DFT results

Within LAK, SrGeSe<sub>2</sub> [Cm] is found to have a formation energy of -1.20 eV per atom.